| formula | symmetry | case | theory | result |
|---|---|---|---|---|
| Co3Cu2 | P3m1 | +1% biaxial strain in the (0001) plane | PET-OMat-S (machine-learned potential) | strain-induced change in total energy 2.417 meV atom⁻¹; mean in-plane stress (negative in compression) 3.357 GPa |
| anatase O2Ti | - | +1% strain along the [110] axis, no transverse cell relaxation | Buckingham (force field) | strain-induced change in total energy 1.062 meV atom⁻¹; tension-positive uniaxial stress 3.006 GPa |
| Sc2TaNbO8 | P2 | -2.4% uniaxial strain along [100] | MACE-MPA-0 (machine-learned potential) | strain-induced change in total energy 3.253 meV atom⁻¹; tension-positive uniaxial stress -3.554 GPa |
| CdO2Zn | P3m1 | biaxially strained by -1.5% in the (0001) plane | PET-OMAD-S+D3(BJ) (machine-learned potential) | strain-induced change in total energy 3.015 meV atom⁻¹; mean in-plane stress (negative in compression) -2.404 GPa |